Computed values

1. TiNb2Pt (space group Ama2): PET-OMAD-S (machine-learned potential) modulus of rigidity (Hill average) 80.18 GPa, polycrystalline Young's modulus (Hill) 209.6 GPa, Poisson's ratio (Hill) 0.307, longitudinal sound velocity v_l (polycrystalline) 5.149 km s⁻¹, transverse elastic wave velocity in the polycrystal 2.718 km s⁻¹, elastic Debye temperature θ_D 356.1 K
2. NbIrCuAl (space group F-43m): DFT (LDA) modulus of rigidity (Hill average) 31.39 GPa, polycrystalline Young's modulus (Hill) 90.01 GPa, c11 232.6 GPa, c12 223.2 GPa, c44 83.39 GPa, Poisson's ratio (Hill) 0.434
3. ordered Sr1.5Ca0.5Rh3Mg (space group R3m): DFT-PBEsol modulus of rigidity (Hill average) 29.74 GPa, polycrystalline Young's modulus (Hill) 80.47 GPa, max. Γ phonon freq. (computed cell) 322.4 cm⁻¹, ΔE_mix vs. R-3m Ca2Rh3Mg and R-3m Sr2Rh3Mg 4.319 meV per atom, Poisson's ratio (Hill) 0.353, longitudinal sound velocity v_l (polycrystalline) 4.327 km s⁻¹
4. Sc5GaN6 (space group Pmmm): DFT-PBEsol modulus of rigidity (Hill average) 146.7 GPa, polycrystalline Young's modulus (Hill) 357.7 GPa, Poisson's ratio (Hill) 0.220, longitudinal sound velocity v_l (polycrystalline) 9.233 km s⁻¹, transverse elastic wave velocity in the polycrystal 5.533 km s⁻¹
5. Sr4ZnAu (space group P4/mmm): MACE-MPA-0 (machine-learned potential) modulus of rigidity (Hill average) 6.81 GPa, polycrystalline Young's modulus (Hill) 18.39 GPa, c11 30.32 GPa, c12 24.30 GPa, c13 7.20 GPa, c33 46.24 GPa
6. Lu2Sc4Bi3Te3 (space group C2/m): PET-OMAD-S (machine-learned potential) modulus of rigidity (Hill average) 21.89 GPa, polycrystalline Young's modulus (Hill) 58.50 GPa, max. Γ phonon freq. (computed cell) 197.7 cm⁻¹, Poisson's ratio (Hill) 0.336, longitudinal sound velocity v_l (polycrystalline) 3.311 km s⁻¹, transverse elastic wave velocity in the polycrystal 1.644 km s⁻¹
7. Ta2SiP (space group P4mm): PET-OMat-S (machine-learned potential) modulus of rigidity (Hill average) 72.91 GPa, polycrystalline Young's modulus (Hill) 190.4 GPa, c11 234.6 GPa, c12 101.0 GPa, c13 136.8 GPa, c33 268.4 GPa
8. CaMgAl (space group Imma): SevenNet-0 (machine-learned potential) modulus of rigidity (Hill average) 18.07 GPa, polycrystalline Young's modulus (Hill) 47.46 GPa, Poisson's ratio (Hill) 0.313, longitudinal sound velocity v_l (polycrystalline) 5.658 km s⁻¹, transverse elastic wave velocity in the polycrystal 2.950 km s⁻¹, elastic Debye temperature θ_D 339.0 K
9. ordered In0.4Ga0.4Al0.2As0.4Sb0.6 (space group Cm): DFT-PBEsol modulus of rigidity (Hill average) 28.64 GPa, polycrystalline Young's modulus (Hill) 72.80 GPa, max. Γ phonon freq. (computed cell) 316.9 cm⁻¹, ΔE_mix vs. Cm Ga4AlAs2Sb3 and Cm In4AlAs2Sb3 2.978 meV per atom, Poisson's ratio (Hill) 0.271, empirical Vickers hardness estimate 4.325 GPa
10. Sr2AuAs (space group R-3m): DFT-PBEsol modulus of rigidity (Hill average) 15.30 GPa, polycrystalline Young's modulus (Hill) 39.17 GPa, c11 70.01 GPa, c12 21.79 GPa, c13 29.73 GPa, c33 24.98 GPa
11. In5GaAs3PSb2 (space group P1): DFT-PBEsol modulus of rigidity (Hill average) 25.36 GPa, polycrystalline Young's modulus (Hill) 65.73 GPa, max. Γ phonon freq. (computed cell) 302.4 cm⁻¹, ΔE_mix vs. C222 In5GaP4Sb2 and C222 In5GaAs4Sb2 1.032 meV per atom, Poisson's ratio (Hill) 0.296, empirical Vickers hardness estimate 3.830 GPa
12. Co4Al3Si (space group Im-3m): PET-OMat-S (machine-learned potential) modulus of rigidity (Hill average) 79.81 GPa, polycrystalline Young's modulus (Hill) 209.6 GPa, max. Γ phonon freq. (computed cell) 396.9 cm⁻¹, ΔE_mix vs. Pm-3m CoSi and Pm-3m CoAl -31.40 meV per atom, Poisson's ratio (Hill) 0.313, longitudinal sound velocity v_l (polycrystalline) 6.809 km s⁻¹
13. TiMnRhPb (space group F-43m): DFT-HSE06 modulus of rigidity (Hill average) 98.25 GPa, polycrystalline Young's modulus (Hill) 250.7 GPa, c11 297.9 GPa, c12 130.6 GPa, c44 109.4 GPa, Poisson's ratio (Hill) 0.276
14. Cu2Zn4GeSi (space group P-6m2): MACE-MPA-0 (machine-learned potential) modulus of rigidity (Hill average) 12.24 GPa, polycrystalline Young's modulus (Hill) 35.14 GPa, c11 119.9 GPa, c12 104.6 GPa, c13 59.34 GPa, c33 136.7 GPa
15. SnGe4Si7 (space group P3m1): PET-OMat-S (machine-learned potential) modulus of rigidity (Hill average) 47.02 GPa, polycrystalline Young's modulus (Hill) 115.4 GPa, c11 138.2 GPa, c12 37.20 GPa, c13 33.33 GPa, c33 151.3 GPa
16. B5P2AsBiSb (space group P1): PET-OMat-S (machine-learned potential) modulus of rigidity (Hill average) 104.8 GPa, polycrystalline Young's modulus (Hill) 242.9 GPa, max. Γ phonon freq. (computed cell) 721.0 cm⁻¹, ΔE_mix vs. C2 B5P2AsSb2 and C2 B5P2AsBi2 -0.448 meV per atom, Poisson's ratio (Hill) 0.159, longitudinal sound velocity v_l (polycrystalline) 6.674 km s⁻¹